DFT results

Ag1 Ba1 Mg2 Zn1 (space group I4mm); r2SCAN+SOC; volume per atom 26.3 A^3/atom
wolframite-type ScTaO4 (space group P2/c), -3% uniaxial strain along [010]; LDA; volume per atom 11.2 A^3/atom
Mn1 Ni5 (space group Cmmm); SOGGA; volume per atom 10.6 A^3/atom
Pb3 Se4 (space group Pbam); r2SCAN; volume per atom 30.6 A^3/atom
As2 Ge1 Mg1 (space group I-42d), P = 3 GPa; MS-PBEl; volume per atom 24.0 A^3/atom
half-Heusler TaFeSb, +1.6% (111) biaxial strain; PET-OMat-S (machine-learned potential); volume per atom 17.9 A^3/atom
Ag5BrI4 (space group I4/mmm), +1% biaxial strain in the (110) plane; CHGNet 0.3.0+D3(BJ) (machine-learned potential); volume per atom 26.9 A^3/atom
Ba2Cr2OSe2F2 (space group I4/mmm); HSE06 (remark: not the ground state); volume per atom 19.7 A^3/atom